At the r2SCAN+rVV10 with HSE06 band edges level, rhombohedral Ni₃Se₂(101̄1)/hexagonal BaAgSb(0001), lattice match 2 (remark: this method failed a lab check: a barrier's change between two metals on one substrate) shows an electron barrier height of 0.813 eV and a hole barrier height of -0.458 eV. At the r2SCAN+rVV10 level, Pnma LaRhO3(100) on Fd-3m Si(110) shows a work of interfacial separation of 3.39 J/m^2, a shortest nearest-neighbour distance across the interface of 1.67 Å and an interfacial dipole shift of -1.07 eV. According to r2SCAN+rVV10, Fm-3m Pt(110) on Pm-3m MgAu(110) has a work of interfacial separation of 3.38 J/m^2, a shortest nearest-neighbour distance across the interface of 2.52 Å and a contact potential difference of 1.25 eV. At the r²SCAN level, a NbSi₂ contact on InAs(110) shows an interfacial energy of 1.56 J/m^2. According to r2SCAN+rVV10, the hexagonal ZnO(112̄0)/monoclinic BiO₂(100) interface has a work of interfacial separation of 1.00 J/m^2, a shortest nearest-neighbour distance across the interface of 2.06 Å and an interfacial dipole shift of 1.48 eV. According to r2SCAN+rVV10 with HSE06 band edges, trigonal SrMg₂Bi₂(0001) deposited on hexagonal AlN(112̄0), lattice match 2 has a valence band offset ΔEv (positive if lower in AlN) of 2.89 eV and a conduction band offset ΔEc (positive if lower in AlN) of -2.19 eV. According to r²SCAN, Al₂Au₂Nd (P4/nmm) has a modulus of elasticity in shear of 43 GPa and an elastic modulus (E) of 115 GPa. At the r²SCAN level, GaFeMn (P6₃/mmc) shows a modulus of elasticity in shear of 80 GPa and an elastic modulus (E) of 203 GPa. According to r²SCAN, Ga₂Mo₂C (P6₃/mmc) has a modulus of elasticity in shear of 94 GPa and an elastic modulus (E) of 237 GPa. At the r2SCAN+rVV10 with HSE06 band edges level, tetragonal TeO₂(101) deposited on zircon-type HfSiO₄(110) shows a valence band offset ΔEv (positive if lower in HfSiO₄) of 1.47 eV and a conduction band offset ΔEc (positive if lower in HfSiO₄) of -1.70 eV. According to r2SCAN+rVV10, Sc3SbTe2 (Immm) has a computed band gap of 0.00 eV. According to r2SCAN+rVV10 with HSE06 band edges, P63/mmc SrCuAs(10-12) on F-43m CdS(110) has a valence band offset ΔEv (positive if lower in CdS) of 2.18 eV and a conduction band offset ΔEc (positive if lower in CdS) of 0.592 eV. At the r2SCAN+rVV10 level, Pm-3m LuMg(110) on I-42d SiO2(110) shows a shortest nearest-neighbour distance across the interface of 2.01 Å. According to HSE06 with r2SCAN's spin-orbit shift, the BiOCl/HfNCl vdW heterojunction has a computed Eg(HfNCl) of 3.37 eV and a computed Eg(BiOCl) of 3.51 eV. According to r2SCAN+rVV10, the TiO₂(112) [I4₁/amd]/trigonal SrMg₂As₂(0001) interface has a work of interfacial separation of 0.826 J/m^2, a shortest nearest-neighbour distance across the interface of 1.97 Å and an interfacial dipole shift of 1.08 eV. At the r2SCAN+rVV10 level, the tetragonal AgAlS₂(101)/tetragonal CdSnP₂(100) interface shows a work of interfacial separation of 0.705 J/m^2, a shortest nearest-neighbour distance across the interface of 2.12 Å and an interfacial dipole shift of 0.304 eV. At the r2SCAN+rVV10 with HSE06 band edges level, tetragonal La₂Pd₂O₅(110) deposited on hexagonal WSe₂(0001), lattice match 2 shows a valence band offset ΔEv (positive if lower in WSe₂) of -0.489 eV and a conduction band offset ΔEc (positive if lower in WSe₂) of 0.956 eV. According to r2SCAN+rVV10, the rutile RuO₂(100)/tetragonal Si₃Ge(112) [diamond structure (110)] interface has a shortest nearest-neighbour distance across the interface of 1.66 Å and an interfacial dipole shift of 0.755 eV. At the r2SCAN+rVV10 level, the cubic RhSi(110)/tetragonal InGaP₂(112) [zincblende (110)] interface shows a shortest nearest-neighbour distance across the interface of 2.21 Å and an interfacial dipole shift of 0.468 eV. At the HSE06 + spin-orbit coupling level, a Ge/Si₀.₇₅Ge₀.₂₅ heterostructure on a (001) Si substrate shows a conduction band offset ΔEc (positive if lower in Ge) of -0.316 eV, a valence band offset ΔEv (positive if lower in Si₀.₇₅Ge₀.₂₅) of 0.796 eV, a computed Eg(Ge) of 0.455 eV and a computed Eg(Si₀.₇₅Ge₀.₂₅) of 0.935 eV. At the r2SCAN+rVV10 level, the D88 Ti₅Si₃(101̄0)/cubic Laves phase HfMo₂(110) interface shows a work of interfacial separation of 5.42 J/m^2, a shortest nearest-neighbour distance across the interface of 2.41 Å and a contact potential difference of -0.104 eV. According to r2SCAN+rVV10, the rhombohedral KHoS₂(101̄4)/trigonal SiO₂(101̄0) interface has a shortest nearest-neighbour distance across the interface of 2.05 Å and an interfacial dipole shift of -2.09 eV. At the r2SCAN+rVV10 level, Fm-3m ScSb(100) on Fm-3m Cu(100) shows a work of interfacial separation of 1.85 J/m^2, a shortest nearest-neighbour distance across the interface of 2.53 Å and a contact potential difference of -0.313 eV. According to a dielectric-dependent hybrid + spin-orbit coupling, LaGa0.75Sc0.25O3/SrSnO3 on SrHf0.5Ge0.5O3(001) (remark: this method failed a lab check: barrier for electrons) has a conduction band offset ΔEc (positive if lower in LaGa₀.₇₅Sc₀.₂₅O₃) of -2.59 eV.